r²SCAN+rVV10 with HSE06 band edges run on YB2 (10-11) on BeSe (100) (remark: this method failed a lab check: a barrier's change between two metals on one substrate) finished: n-type Schottky barrier = 1.71 eV, p-type Schottky barrier = 1.63 eV
r²SCAN run on substitutional N on the As site at the As-terminated Al(001)/GaAs(001) interface, 1.56×10¹⁴ per cm² (remark: an idealized interface; this method failed its lab check on Si and Ge) finished: dopant energy at the interface relative to that in bulk GaAs = -0.76 eV, change in n-type Schottky barrier height (doped − undoped) = -0.13 eV
r²SCAN+rVV10 run on F-43m CuI(110) on F-43m InAs(110) (remark: not checked against measurements) finished: valence-band edge of CuI above that of InAs = 0.39 eV, conduction-band edge of CuI above that of InAs = 1.89 eV
r²SCAN+rVV10 run on Ta2Ni (211)/Mg2Si (110) junction (remark: this method failed a lab check: work of separation) finished: work of interfacial separation = 3.08 J/m^2
r²SCAN+rVV10 run on HfO2 (011) (Pbca)/WN (0001) junction (remark: this method missed its lab check) finished: normal component of the film's electronic dielectric tensor = 4.80
r²SCAN with HSE06 band edges run on Ti2Pd on O-terminated diamond(001) (remark: this method failed its lab check) finished: n-type Schottky barrier = 2.95 eV, p-type Schottky barrier = 2.35 eV
r²SCAN+rVV10 with HSE06 band edges run on P21/c TaON(11-1) on Fm-3m RbCl(100) finished: valence-band edge of TaON above that of RbCl = 1.18 eV, conduction-band edge of TaON above that of RbCl = -2.03 eV
r²SCAN+rVV10 run on ScAl3 (100)/In6S7 (101) junction finished: shortest interfacial contact distance = 2.47 Å, interface dipole = -0.98 eV
r²SCAN run on amorphous Y0.9Al0.1O1.5 on GaN (remark: a learned potential made the glass) finished: density of the dielectric = 4.790 g cm⁻³, electronic dielectric constant of the gate insulator = 3.676
a dielectric-dependent hybrid + spin-orbit coupling run on β-Al0.5In0.5GaO3/β-Al0.5In0.25Ga1.25O3 on β-Al0.25In0.25Ga1.5O3(010) (remark: this method failed a lab check: barrier for holes) finished: valence-band edge of β-Al0.5In0.5GaO3 above that of β-Al0.5In0.25Ga1.25O3 = 0.117 eV
r²SCAN+rVV10 with HSE06 band edges run on BAs (110) grown on Sr3P4 (100) finished: valence-band edge of BAs above that of Sr3P4 = 0.14 eV, conduction-band edge of BAs above that of Sr3P4 = 0.39 eV
r²SCAN+rVV10 run on NiSb (10-10)/Ho (0001) junction finished: work of interfacial separation = 2.79 J/m^2, shortest interfacial contact distance = 2.89 Å, contact potential Vc = 1.37 eV
r²SCAN+rVV10 run on LaSe (100)/orthorhombic perovskite BaTiO3 (100) junction (remark: this method failed a lab check: work of separation) finished: work of interfacial separation = 2.16 J/m^2
r²SCAN+rVV10 run on ZrSi (001)/HgCdO2 (100) junction (remark: this method failed a lab check: work of separation) finished: work of interfacial separation = 2.82 J/m^2
r²SCAN+rVV10 run on Rh (001)/BaO-terminated BaSnO3 (001) (cubic perovskite type) interface (remark: this method failed a lab check: a work of adhesion's change between two substrates) finished: work of separation (WoS) = 1.09 J/m^2, min(W_sep, 2γ_metal) = 1.09 J/m^2, equilibrium contact angle = 130 deg
r²SCAN+rVV10 with HSE06 band edges run on SrS2 (001) grown on cubic GaN (100) finished: valence-band edge of SrS2 above that of GaN = 1.11 eV, conduction-band edge of SrS2 above that of GaN = 0.49 eV